DFT results

When thallium monofluoride (P213, No. 198) is calculated with HSE06, the calculated direct band gap is 3.76 eV.

When CaMg9O10 (Pmmm) is calculated with PBEsol, Reuss's bound at 300 K, the B_R (300 K, PBEsol) is 142 GPa.